DFT results

transition-state theory on optB88-vdW//r2SCAN+rVV10 gives MoOCl4 adsorbed on α-cristobalite SiO2(101) slab terminated with chlorine at 4.9 atoms/nm² (1.63 nm² cell) (remark: not checked against measurements) a log10 of the rate coefficient for molecular desorption in s⁻¹ at 150 °C of 10.9, a log10 of the rate coefficient for molecular desorption in s⁻¹ at 250 °C of 12.1 and a log10 of the rate coefficient for molecular desorption in s⁻¹ at 350 °C of 12.8.

transition-state theory on rev-vdW-DF2//r2SCAN+rVV10 predicts that the reaction [C8H17O3P]H* + HfCp(NMe2)3 → [C8H17O3P]Hf(C5H5)(NMe2)2* + HNMe2 (HfCp(NMe2)3 = (cyclopentadienyl)tris(dimethylamido)hafnium) at a full inhibitor layer of octylphosphonic acid (bound by OctPO3H2 + OH* → PC8H17O3* + H* + H2O; 5.0 per nm²) on amorphous HfO2 with 6.7 OH/nm² (1.19 nm² cell, gas at 10 Pa) (remark: not checked against measurements; from a constrained structure, not a true saddle; one patch of a glass that a learned potential made; the final products' energy is unknown; the reference layer relaxed to a lower form; with estimated vibrations) has a log10 of the net rate per site in s⁻¹ at 150 °C, for this reaction in the absence of competing ones of -97.9, a log10 of the net rate per site in s⁻¹ at 250 °C, for this reaction in the absence of competing ones of -80.5 and a log10 of the net rate per site in s⁻¹ at 350 °C, for this reaction in the absence of competing ones of -68.8.

transition-state theory on rev-vdW-DF2//r2SCAN+rVV10 predicts that the reaction Hf(NMe2)4 → Hf(NMe2)3* + NMe2* (Hf(NMe2)4 = tetrakis(dimethylamido)hafnium) at a full inhibitor layer of butanethiol (bound by BuSH → C4H9S* + ½ H2; 6.1 per nm²) on bare W(110) slab (1.48 nm² cell, gas at 10 Pa) (remark: not checked against measurements; from a constrained structure, not a true saddle; with estimated vibrations) has a log10(k/s⁻¹) from the adsorbed state at 250 °C of -79.3.

transition-state theory on rev-vdW-DF2//r2SCAN+rVV10 predicts that the reaction Mo(NMe2)2(NMe2·H)* + H2 → MoH(NMe2)(NMe2·H)* + HNMe2 on amorphous Ta2O5 with 4.7 OH per nm², carrying the product of O-H* + Mo(NMe2)4 → O-Mo(NMe2)3* + HNMe2 (with further changes of bonds) (1.27 nm² cell, gas at 10 Pa) (remark: not checked against measurements; one patch of a glass that a learned potential made; the precursor's own reaction is doubtful; the slab has a lower form) has a log10 of the net rate per site in s⁻¹ at 150 °C, for this reaction in the absence of competing ones of -8.1, a log10 of the net rate per site in s⁻¹ at 250 °C, for this reaction in the absence of competing ones of -6.0, a log10 of the net rate per site in s⁻¹ at 350 °C, for this reaction in the absence of competing ones of -4.6 and a log10 of the net rate per site in s⁻¹ at 450 °C, for this reaction in the absence of competing ones of -3.6.

transition-state theory on optB88-vdW//r2SCAN+rVV10 gives the reaction Ir(acac)3 → C15H20IrO6* + H* (by C-H scission; Ir(acac)3 = tris(acetylacetonato)iridium) on bare Ru(0001) slab (1.57 nm² cell, gas at 10 Pa) (remark: r2SCAN+rVV10 missed its lab check on sticking probabilities; crowded by its periodic images; the adsorbed molecule has a nearly broken bond) an Arrhenius activation energy for reaction from the adsorbed state (250 °C) of 1.00 eV and a log10(k/s⁻¹) from the adsorbed state at 250 °C of 3.6.

transition-state theory on rev-vdW-DF2//r2SCAN+rVV10 gives HfCl4 adsorbed on a full inhibitor layer of aniline (bound by aniline → C6H6N* + ½ H2; 3.7 per nm²), less one molecule per cell, on bare Cu(110) slab (1.08 nm² cell) (remark: not checked against measurements; with estimated vibrations) an Arrhenius E_des for intact molecular desorption at 250 °C of 1.99 eV, a log10 of the rate coefficient for molecular desorption in s⁻¹ at 150 °C of -6.4, a log10 of the rate coefficient for molecular desorption in s⁻¹ at 250 °C of -1.8 and a log10 of the rate coefficient for molecular desorption in s⁻¹ at 350 °C of 1.2.

transition-state theory on ωB97M-V//r2SCAN+rVV10 gives the reaction N-H* + Ru(EtCp)2 → N-Ru(EtCp)* + EtCpH (Ru(EtCp)2 = bis(ethylcyclopentadienyl)ruthenium) at a full inhibitor layer of (3-aminopropyl)triethoxysilane (bound by APTES → SiC9H22NO3* + H*; 1.7 per nm²) on amorphous Si3N4 with 4.3 NH2 and 4.3 NH per nm² (1.16 nm² cell, gas at 10 Pa) (remark: not checked against measurements; an unconfirmed saddle; its edge-sharing tetrahedra may be unusually reactive; one patch of a glass that a learned potential made; the reference layer relaxed to a lower form; the slab has a lower form; with estimated vibrations) an Arrhenius activation energy for reaction from the adsorbed state (250 °C) of 3.25 eV, a log10(k/s⁻¹) from the adsorbed state at 250 °C of -18.4, a log10 of the backward rate constant (s⁻¹) at 250 °C of 8.8 and a log10 of the reactive sticking coefficient at 250 °C of -27.1.

transition-state theory on r2SCAN+rVV10 predicts that the reaction Ge-H* + B2H6 → Ge-B2H5* + H2 on Si0.5Ge0.5(100)-(2×1), with one H on each dimer atom (1.22 nm² cell, gas at 10 Pa) (remark: not checked against measurements; one random arrangement of the alloy; other bonds change too) has a log10 of the pre-exponential factor for product desorption in s⁻¹ at 250 °C of 11.7 and a decadic logarithm of the rate constant for release of the gaseous product from the surface in s⁻¹ at 250 °C of 12.3.

RPBE//r2SCAN+rVV10 gives tetrakis(dimethylamido)hafnium adsorbed on bare Rh(111) (0.99 nm² cell) (remark: not checked against measurements; crowded by its periodic images; its electronic state is in doubt; r2SCAN+rVV10's magnetism here may be an artefact) a non-dissociative adsorption energy (negative if bound) of 0.33 eV.

transition-state theory on r2SCAN+rVV10 (no better than guessing on published processes) predicts that the initial uptake of Si(NCO)4 with no inhibitor on bare Ru(0001) as against amorphous SiO2 with 4.1 × 10¹⁴ OH/cm² (precursor at 10 Pa) (remark: this method missed its lab check on sticking probabilities; first steps on ideal surfaces, not a film's selectivity; one patch of a glass that a learned potential made; the reference surface relaxed to a lower form; the slab has a lower form; this approach missed its lab check on selectivity; uptake on Ru(0001) may be too high) has a log10 of the uptake rate ratio of Ru(0001) to SiO2 at 150 °C of 9.9, a log10 of the uptake rate ratio of Ru(0001) to SiO2 at 250 °C of 9.5 and a log10 of the uptake rate ratio of Ru(0001) to SiO2 at 350 °C of 9.2.

transition-state theory on optB88-vdW//r2SCAN+rVV10 gives RuO4 adsorbed on a full inhibitor layer of 1-hexyne (bound by BuCCH → C6H9* + ½ H2; 5.6 per nm²) on clean TiN(100) surface (1.78 nm² cell, gas at 10 Pa) (remark: not checked against measurements; it binds more strongly between the inhibitors; its electronic state is in doubt; the adsorbed precursor is ionized, so this holds only at about one per cell; with estimated vibrations) a log10(θ) at adsorption-desorption equilibrium for the intact molecule, 250 °C, reactions ignored of -4.1.

transition-state theory on rev-vdW-DF2//r2SCAN+rVV10 predicts that the reaction MoO2(acac)2 → MoO2(acac)* + acac* (MoO2(acac)2 = bis(acetylacetonato)dioxomolybdenum) on hydroxylated m-ZrO2(-111) with 4.5 bridging OH/nm² (1.33 nm² cell, gas at 10 Pa) (remark: this method missed its lab check on sticking probabilities; a lower path may exist; includes a rearrangement of the surface; the saddle may be that of another motion; with estimated vibrations) has a log10(k/s⁻¹) from the adsorbed state at 250 °C of 6.5.

optB88-vdW//r2SCAN+rVV10 gives the reaction MoCl5 → MoCl4* + Cl* at a full inhibitor layer of ethanol (bound by EtOH → C2H5O* + H*; 5.1 per nm²) on bare C54-TiSi2(001) (1.57 nm² cell) (remark: not checked against measurements; the inhibitors move aside, over an unknown barrier; the slab has a lower form; the top may be a constrained point on the way into the layer) a TS energy relative to separated reactants of -0.87 eV and a ΔE‡ shift of the TS level by the inhibitor (inhibited − uninhibited, best site on each) of 5.93 eV.

transition-state theory on optB88-vdW//r2SCAN+rVV10 gives the reaction O-H* + Ru(dmpd)2 → O-Ru(dmpd)* + Hdmpd (Ru(dmpd)2 = bis(2,4-dimethylpentadienyl)ruthenium) on amorphous Al2O3 with 7.2 OH/nm² (2.22 nm² cell, gas at 10 Pa) (remark: r2SCAN+rVV10 missed its lab check on sticking probabilities; a lower path may exist; one patch of a glass that a learned potential made; the saddle may be that of another motion; the slab has a lower form) a log10 of the net rate per site in s⁻¹ at 150 °C, for this reaction in the absence of competing ones of -2.2, a log10 of the net rate per site in s⁻¹ at 250 °C, for this reaction in the absence of competing ones of -1.7, a log10 of the net rate per site in s⁻¹ at 350 °C, for this reaction in the absence of competing ones of -1.7 and a log10 of the net rate per site in s⁻¹ at 450 °C, for this reaction in the absence of competing ones of -1.7.

rev-vdW-DF2//r2SCAN+rVV10 predicts that the reaction O-H* + RuCp2 → O-Ru(C5H5)* + CpH (RuCp2 = bis(cyclopentadienyl)ruthenium) on amorphous MoO3 surface bearing 4.1 OH groups per square nanometer, a model of the native oxide on Mo metal (1.46 nm² cell) (remark: not checked against measurements; one patch of a glass that a learned potential made) has a reaction energy from the separated reactants to the separated products of 0.86 eV.

transition-state theory on rev-vdW-DF2//r2SCAN+rVV10 gives the reaction Si-H* + MoCl5 → Si-Cl* + MoHCl4 at a full inhibitor layer of butanethiol (bound by BuSH + NH2* → C4H9S* + NH3; 3.4 per nm²), less one molecule per cell, on Si(100)-(2×1):NH2,H (one pair per dimer, NH2 confined to one side of the dimer row) (1.18 nm² cell, gas at 10 Pa) (remark: not checked against measurements; an electron may have moved between the precursor and the surface; with estimated vibrations) an Arrhenius activation energy for reaction from the adsorbed state (400 °C) of 0.95 eV, a log10(k/s⁻¹) from the adsorbed state at 400 °C of 6.3, a log10 of the backward rate constant (s⁻¹) at 400 °C of 9.3 and a log10 of the reactive sticking coefficient at 400 °C of -3.9.

optB88-vdW//r2SCAN+rVV10 gives the reaction [C4H9S]* + MoCl5 → Cl* + [C4H9S]MoCl4 at a full inhibitor layer of butanethiol (bound by BuSH → C4H9S* + ½ H2; 5.4 per nm²) on bare Pt(111) slab (1.67 nm² cell) (remark: not checked against measurements; a lower path may exist; the top may be a constrained point on the way into the layer) a TS energy relative to separated reactants of 1.06 eV.

transition-state theory on optB88-vdW//r2SCAN+rVV10 gives H2 adsorbed on a full inhibitor layer of 3-hexyne (bound by hexyne + H* → C6H11*; 2.7 per nm²) on a-WO3 with 4.1 OH/nm² (W native oxide model) (1.46 nm² cell, gas at 10 Pa) (remark: r2SCAN+rVV10 missed its lab check on layers' densities and losses; one patch of a glass that a learned potential made) a log10(θ) at adsorption-desorption equilibrium for the intact molecule, 250 °C, reactions ignored of -8.3.

transition-state theory on r2SCAN+rVV10 predicts that MoF6 adsorbed on a full inhibitor layer of ethanol (bound by EtOH → C2H5O* + ½ H2; 5.9 per nm²) on bare Mo(110) slab (1.54 nm² cell) (remark: not checked against measurements; the adsorbed precursor is ionized, so this holds only at about one per cell; with estimated vibrations) has an Arrhenius E_des for intact molecular desorption at 400 °C of 2.30 eV, a log10 of the pre-exponential factor for molecular desorption in s⁻¹ at 400 °C of 15.3, a log10 of the rate coefficient for molecular desorption in s⁻¹ at 250 °C of -6.9, a log10 of the rate coefficient for molecular desorption in s⁻¹ at 400 °C of -1.9 and a log10 of the rate coefficient for molecular desorption in s⁻¹ at 550 °C of 1.2.